Calculated properties

At the r2SCAN+rVV10 with HSE06 band edges level, N on Se's site in Ag2CdSiTe2Se2 [C2] shows a N_unpaired (q = 0) of 1 and a N_unpaired (q = -1) of 0.00.

At the r²SCAN level, AlB2-type yttrium diboride(10-10) surface (half a plane of Y termination above B) shows a work function Φ of 2.45 eV.

According to r²SCAN, the V–Zr antisite pair in ZrVSi [No. 129] (charge: 0) has a defect formation energy E_form of a closely spaced antisite pair of 2.20 eV.

At the HSE level, C12H12CdI2N6(001) surface [No. 2] (I termination above Cd, from the bulk band edges) shows an electron affinity χ of 4.72 eV.